Simulation summary

* CInScTi₂ (space group P4/mmm), neutral missing In atom, supercell of 30 atoms: r²SCAN mean outward shift of the defect site's first shell of neighbours 0.009 Å, largest shift of a host atom 0.190 Å
* NiSc₂Zn₃ (space group R3̄m), neutral Sc on the Zn site, supercell of 24 atoms: r²SCAN mean outward shift of the defect site's first shell of neighbours 0.050 Å, largest shift of a host atom 0.108 Å
* La₂Ni₉Sr (space group R3̄m), neutral Sr on the La site, supercell of 36 atoms: GGA-PBEsol mean outward shift of the defect site's first shell of neighbours 0.015 Å, largest shift of a host atom 0.048 Å
* Mo₂NbSi₈W (space group I4/mmm), neutral Nb on the Mo site, supercell of 24 atoms: r²SCAN mean outward shift of the defect site's first shell of neighbours 0.017 Å, largest shift of a host atom 0.022 Å
* Al₂Ti₃W (space group P4/mmm), neutral missing W atom, supercell of 24 atoms: r²SCAN mean outward shift of the defect site's first shell of neighbours -0.027 Å, largest shift of a host atom 0.079 Å
* IrLaPSi (space group P4/nmm), neutral missing P atom, supercell of 32 atoms: r²SCAN mean outward shift of the defect site's first shell of neighbours -0.104 Å, largest shift of a host atom 0.143 Å
* AgFeSc₂ (space group P4/mmm), neutral Ag on the Sc site, supercell of 32 atoms: r²SCAN mean outward shift of the defect site's first shell of neighbours -0.026 Å, largest shift of a host atom 0.177 Å
* CoNi₃Si₈ (space group Cmmm), neutral missing Ni atom (site 2 of 2), supercell of 24 atoms: r²SCAN mean outward shift of the defect site's first shell of neighbours -0.058 Å, largest shift of a host atom 0.192 Å
* Ge₃SnTe₄ (space group Pm), neutral Te on the Ge site (site 2 of 3), supercell of 32 atoms: r²SCAN+rVV10 mean outward shift of the defect site's first shell of neighbours 0.291 Å, largest shift of a host atom 0.401 Å
* cobalt antimonate (CoSb₂O₆) (space group P3̄1m), neutral Co on the Sb site, supercell of 27 atoms: r²SCAN (remark: not the ground state) mean outward shift of the defect site's first shell of neighbours -0.081 Å, largest shift of a host atom 0.107 Å
* ClF₂GeRb (space group P2₁/m), neutral missing Rb atom, supercell of 40 atoms: r²SCAN mean outward shift of the defect site's first shell of neighbours 0.290 Å
* Br₃NbTe (space group P2/c), neutral missing Nb atom, supercell of 40 atoms: r²SCAN+D3(BJ) mean outward shift of the defect site's first shell of neighbours -0.022 Å, largest shift of a host atom 0.923 Å
* AgNi₈Y₃ (space group Cm), neutral missing Ni atom (site 3 of 4), supercell of 36 atoms: r²SCAN mean outward shift of the defect site's first shell of neighbours 0.034 Å, largest shift of a host atom 0.067 Å
* Ag₃Se₄V (space group P4̄3m), neutral Se on the Ag site, supercell of 32 atoms: r²SCAN mean outward shift of the defect site's first shell of neighbours -0.184 Å, largest shift of a host atom 0.486 Å
* Cu₂H₂NaO₁₀Se₂ (space group C2/m), neutral missing Cu atom, supercell of 34 atoms: r²SCAN mean outward shift of the defect site's first shell of neighbours 0.208 Å, largest shift of a host atom 0.333 Å
* GeMg₂O₆Si (space group P2₁/c), neutral Si on the Mg site, supercell of 40 atoms: r²SCAN mean outward shift of the defect site's first shell of neighbours 0.086 Å, largest shift of a host atom 0.278 Å
* CdHg₂Te₄Zn (space group R3m), neutral Hg on the Te site (next to 3 Cd and 1 Hg), supercell of 32 atoms: r²SCAN mean outward shift of the defect site's first shell of neighbours -0.035 Å, largest shift of a host atom 1.851 Å
* GeHfMo (space group P31m), neutral missing Ge atom (next to 3 Hf and 6 Mo), supercell of 27 atoms: r²SCAN mean outward shift of the defect site's first shell of neighbours -0.194 Å, largest shift of a host atom 0.891 Å
* LaY2Lu3O9 (space group Cm), neutral Lu vacancy (site 2 of 3), 30-atom cell: HSE mean outward shift of the defect site's first shell of neighbours 0.197 Å, largest shift of a host atom 0.314 Å
* TaNi6Cu5 (space group P2/m), neutral Ta-on-Cu antisite (next to 3 Cu, 8 Ni and 1 Ta), 24-atom cell: r²SCAN mean outward shift of the defect site's first shell of neighbours 0.029 Å, largest shift of a host atom 0.120 Å
* Tl2CdGeSe4 (space group I-42m), neutral Tl vacancy, 32-atom cell: r²SCAN mean outward shift of the defect site's first shell of neighbours -0.087 Å, largest shift of a host atom 0.490 Å
* Mo₂PtRh (space group P4/mmm), neutral missing Mo atom, supercell of 32 atoms: r²SCAN mean outward shift of the defect site's first shell of neighbours -0.006 Å, largest shift of a host atom 0.050 Å
* Ge₅Sn (space group P1), neutral missing Ge atom (site 5 of 10), supercell of 36 atoms: r²SCAN mean outward shift of the defect site's first shell of neighbours -0.500 Å, largest shift of a host atom 1.960 Å
* AgCa₂Ga₃Pt₄ (space group P4̄m2), neutral missing Pt atom (site 3 of 3), supercell of 40 atoms: r²SCAN mean outward shift of the defect site's first shell of neighbours -0.165 Å, largest shift of a host atom 0.598 Å
* YSc2RhAl3Si2 (space group Amm2), neutral Si vacancy, 36-atom cell: r²SCAN mean outward shift of the defect site's first shell of neighbours 0.005 Å, largest shift of a host atom 0.055 Å
* Hf2TaNbC4 (space group R-3m), neutral Ta-on-Nb antisite, 32-atom cell: r²SCAN mean outward shift of the defect site's first shell of neighbours -0.012 Å, largest shift of a host atom 0.012 Å
* Ta2NbSbO10 (space group Cm), neutral O vacancy (site 1 of 8), 28-atom cell: GGA-PBEsol mean outward shift of the defect site's first shell of neighbours -0.009 Å, largest shift of a host atom 0.443 Å
* BiPd₁₂Sn₃ (space group P4/mmm), neutral Sn on the Pd site (site 4 of 5), supercell of 32 atoms: r²SCAN mean outward shift of the defect site's first shell of neighbours 0.050 Å, largest shift of a host atom 0.249 Å
* InPt₉Ti₂ (space group P4/mmm), neutral missing Pt atom (site 2 of 4), supercell of 24 atoms: r²SCAN mean outward shift of the defect site's first shell of neighbours -0.040 Å, largest shift of a host atom 0.069 Å